DFT results

| crystal | case | functional | remark | result |
|---|---|---|---|---|
| amorphous In-Ga-Zn-O (In:Ga:Zn = 1:4:1) | O atom (bonded to 3 Ga at 1.82 to 1.97 Å), non-defective cell, melt-quench realization 5 | r2SCAN | such values missed their lab check; a learned potential made the glass | ¹⁷O quadrupolar coupling constant C_Q 5.70 MHz; quadrupole asymmetry parameter η 0.34 |
| first transition state for Al–O bond cleavage in AlF₂(H₂O)-OAl(OH)₂(H₂O) (Al₂O₃ cluster model) by H₃PO₄ in water | 3 further explicit waters, etchant at 1 mol/L, a path on which the metal first binds the new group; at this point: Al-O forms | B3LYP-D4/C-PCM | - | imaginary frequency magnitude 111 1/cm |
| Zn2SnO4 (P4122) with Ge on 25% of the Sn sites (3.1×10²¹ cm⁻³) | periodic array of neutral dopants, at the undoped r2SCAN lattice, no spin-orbit coupling | LAK on r2SCAN geometries | not checked against measurements | conduction-band velocity normalised to the undoped value, after correction for supercell folding, at the energy to which one electron per dopant would fill the band 1; spectral weight of the unfolded conduction band at the hypothetical EF for n = N_dopant 98 %; Ge character of the conduction band at the Fermi level corresponding to one electron per dopant 4.9 %; replaced-atom character of the undoped conduction band at the energy corresponding to a filling of one electron per dopant 5.7 % |
| an extra La atom in densified amorphous SiO2 | charge +3, Fermi level at mid-gap, mean over cells' lowest sites | DD-PBE0 on r2SCAN geometries | not checked against measurements; the glass is a bond-switching model | dissolution energy with respect to a free La atom -6.05 eV |